Simulation summary

a-HfO2 with an OH site density of 6.7 sites/nm², tetrakis(dimethylamido)hafnium adsorbed on a full inhibitor layer of octylphosphonic acid (bound by OctPO3H2 + OH* → PC8H17O3* + H* + H2O; 5.0 per nm²), 1.19 nm² supercell
functional: r²SCAN+rVV10
remark: not checked against measurements; one patch of a glass that a learned potential made; the reference layer relaxed to a lower form
E_ads of the molecule (negative = bound): -0.60 eV